indium gallium zinc oxide (space group #160), gold substituting for indium, ordered structural model, uncharged defects at 1 × 10²⁶ m⁻³, orientation-averaged / r2SCAN + T-matrix and Boltzmann transport (remark: this method missed its lab check; the real, disordered material conducts heat much less well; probably a little high, from the phonon mesh) / suppression of the phonon thermal conductivity at room temperature 15 % / defect-induced thermal resistivity at room temperature 7.4 m K/kW